Calculated properties

When a 6-layer stack of MoS2 in AbA CaC AbA BcB CaC AbA stacking (sites lettered from the bottom, anions in capitals) is calculated with r²SCAN+rVV10 (remark: not checked against measurements), the atom-averaged electrostatic potential of layer 5 minus that of layer 4 (counting from the bottom) is -56.5 mV, the upward e⁻ transfer (layer 4 → layer 5) is 1.76 ×10¹² cm⁻², the atom-averaged electrostatic potential of layer 6 minus that of layer 5 (counting from the bottom) is -62.3 mV and the upward e⁻ transfer (layer 5 → layer 6) is 1.77 ×10¹² cm⁻².